O-Si-N glass (36.4 at.% Si and 18.2 at.% N, balance O), missing oxygen atom (V_O), averaged over sites, E_F = E_VBM, relative to O₂ molecules / r²SCAN (remark: the same calculation in HSE06 failed its lab check in oxides; a learned potential made the glass) / defect formation energy (q = +2) 5.09 eV / defect formation energy (q = +1) 5.42 eV / defect formation energy (q = 0) 5.18 eV / defect formation energy (q = -1) 9.17 eV / defect formation energy (q = -2) 12.66 eV